DFT results

compound & space group & theory & calculated band gap [eV] \\
\hline
orthorhombic Y$_2$SnSb (yttrium tin antimonide) & Cmcm & r2SCAN+rVV10 & 0.00 \\
tetragonal Rh$_3$Ir$_5$ intermetallic & P4/mmm & r²SCAN & 0.00 \\